compound & symmetry & functional & computed band-gap energy [eV] \\
\hline
Sr2MnGeO6 & Fm-3m & HSE06 & 1.63 \\
YRu$_3$O$_9$ & #36 & r²SCAN+rVV10 & 0.20 \\
K$_4$MgTe$_3$ & #4 & HSE06 & 2.72 \\
V$_{16}$Mo$_{16}$O$_{87}$Te & #8 & r²SCAN+rVV10 & 0.15 \\
AlSiNTe$_2$ & #156 & HSE06 & 1.08 \\
TiW$_2$Si$_3$O$_{14}$ & #5 & HSE06 & 4.63 \\
K$_2$Ba$_2$ZrTiTa$_2$O$_{12}$ & #166 & HSE06 & 3.60 \\
RuOsTe4 & P21212 & HSE06 & 1.12 \\
Na2Si25C24H15I & P1 & HSE06 & 3.22 \\
CuAl$_3$PN$_5$ & #4 & DD-r²SCANH with spin-orbit coupling & 4.52 \\
Zn$_2$SnSiN$_4$ & #31 & DD-r²SCANH with spin-orbit coupling & 3.00 \\
Sr$_2$CoMnSi$_2$O$_{10}$ & #14 & HSE06 & 1.59 \\